Computed values

- amorphous indium gallium zinc oxide with an atomic ratio of In:Ga:Zn = 5:1:3, O atom (bonded to 1 In, 1 Ga and 2 Zn; 1.98 Å from the defect) at an O vacancy (charge +2; the missing O was bonded to 2 In and 2 Zn; nearest metals Zn at 1.8 Å, Zn at 2.0 Å, In at 2.4 Å, In at 2.4 Å and Ga at 3.1 Å): HSE06 on r²SCAN geometries (remark: such values missed their lab check; a learned potential made the glass; includes a lasting rearrangement of the glass) ¹⁷O NMR quadrupolar coupling parameter C_Q -2.15 MHz
- HfZrO4 (Pc, monoclinic), S incorporated on the O sublattice, at an O site coordinated by 2 Hf and 1 Zr (mean distance 2.11 Å), magnetic moment 1 μB in charge state +3 and 0 μB in charge state +2, metastable configuration in charge state +2: HISS + one-dimensional multiphonon theory with HSE06 coupling (remark: one charge is never the lowest (negative U); the carrier changes its orbital on the way; the host also self-traps holes; from an extrapolated curve; other routes probably dominate; such values missed their lab check badly, and real capture can be far faster) direct MPE hole capture cross section at 300 K (initial charge +2) 3e-21 cm²